Computed values

- In2Ga2Te5Se (Cm): HSE06+D3(BJ) lowest optical phonon frequency at Γ (imaginary shown as negative) 28.52 cm^-1
- Zn2HgCdS4 (I-4): DFT (LDA) lowest optical phonon frequency at Γ (imaginary shown as negative) 48.73 cm^-1